Simulation summary

According to r²SCAN+SOC, holes in ZnGa2Se4 [P-42m] has a thermopower S with 1e+18 carriers/cm³ at 900 K of 749 μV K⁻¹, a thermopower S with 1e+19 carriers/cm³ at 900 K of 551 μV K⁻¹, a thermopower S with 1e+20 carriers/cm³ at 900 K of 355 μV K⁻¹ and a thermopower S with 1e+21 carriers/cm³ at 900 K of 177 μV K⁻¹.

At the r²SCAN+rVV10 level, Ba5Se4S [Immm] shows a volume of 35 Å³ per atom.

At the r2SCAN level, La3Ir2B2N3 [I4/mmm] shows a λ of 0.45, a percentage of the electron-phonon coupling constant λ from the three lowest branches of 17 %, a superconducting T_c of 0.82 K, an anisotropic superconducting transition temperature of 1.3 K, a superconducting transition temperature from the McMillan formula of 1.0 K and an Allen–Dynes T_c of 1.1 K.

At the r2SCAN level, Ag2CdSiS4 [I-42m, No. 121] (300 K) shows a wavenumber below which modes carry 50% of the heat in a polycrystal with 100 nm grains of 33 cm^-1 and a wavenumber below which modes carry 90% of the heat in a polycrystal with 100 nm grains of 170 cm^-1.

According to r2SCAN, CrB-type HfPt has an average on-site harmonic force constant for hafnium of 156 N/m and an average on-site harmonic force constant for platinum of 150 N/m.

At the r²SCAN+rVV10 level, ordered MgSnAs0.5P1.5 [C2, No. 5] shows a specific heat c_v at 298 K of 0.394 kJ/(kg K).

According to r2SCAN, Sr5Si2N6 [C2/c] has a root-mean-square displacement of Sr along one axis at 0 K of 0.042 Å, a root-mean-square displacement of Si along one axis at 0 K of 0.042 Å and a root-mean-square displacement of N along one axis at 0 K of 0.059 Å.

At the r2SCAN level, Ca2PdO4 [Pbam, No. 55] (300 K) shows a 50% quantile of the κ_L-weighted phonon frequency distribution of 90 cm^-1 and a 90% quantile of the κ_L-weighted phonon frequency distribution of 273 cm^-1.